First-principles data

- CsP4N7 (space group Pnma): the Bethe-Salpeter equation (on r2SCAN's bands) total oscillator strength f_tot of the first bright exciton 0.38 per nm³, E(S_1) − E(T_1) 68.6 meV, oscillator strength f of the lowest-energy bright exciton, maximized over light polarization 1.2 per nm³, BSE binding energy of the lowest singlet exciton 0.500 eV, energy offset ΔE of the lowest optically bright exciton from the lowest singlet state 86 meV, energy difference ΔE between the first non-dark singlet state and the lowest singlet state 0.000 meV